formula & space group & system & method & result \\
\hline
monoclinic Pt1 W3 & P2/m & - & r²SCAN+SOC & electronic density of states near the Fermi level (within about 0.4 eV) 0.697 states/eV per atom \\
rhombohedral S2 Se1 Sn7 Te4 & R3m & on the lattice of Ge7S2SeTe4 & DFT-PBEsol & electronic density of states near the Fermi level (within about 0.4 eV) 0.189 states/eV per atom \\
Sn2Ge5C & Cmm2 & - & PBEsol+D3 & electronic density of states near the Fermi level (within about 0.4 eV) 0.185 states/eV per atom \\
monoclinic S5 Se3 Sn3 Ta1 & Pm & - & r²SCAN+rVV10 & electronic density of states near the Fermi level (within about 0.4 eV) 0.159 states/eV per atom; Voigt–Reuss–Hill shear modulus 20.76 GPa; Young's modulus E in the Hill approximation 51.52 GPa; ν$_{VRH}$ 0.241 \\